Calculations on an In atom (with a share of the trapped electrons; neighbours O at 2.14, 2.22, 2.24, 2.41 and 2.47 Å; nearest metal Zn at 2.61 Å; 2.01 Å from the defect) at an O vacancy holding one H (charge -1; as H on metal; the missing O was bonded to 3 In and 1 Zn; nearest metals Zn at 1.7 Å, In at 2.0 Å, In at 2.3 Å, In at 2.3 Å and Zn at 3.0 Å) in a-InGaZnO4 with LAK on r2SCAN geometries (remark: such values missed their lab check, which had only other elements; a learned potential made the glass; it may ionize in a larger cell; metals trap two of the electrons, and in HSE06 such forms are almost never as stable as charge +1; the sign means little, as η is near 1) yield a ¹¹⁵In NMR quadrupolar coupling parameter C_Q of 205 MHz and an EFG tensor asymmetry of 0.97.